First-principles data

Calculations on bilayer MoSSe with the S–S interface (Se–Mo–S/S–Mo–Se) and AbA BcB stacking (at +2% biaxial strain, sites lettered from the bottom, anions in capitals) with HSE06-D3(BJ) on r²SCAN+rVV10 geometries (remark: not checked against measurements) yield an electrostatic potential step Δφ across the slab (vacuum above minus below) of -64.4 mV.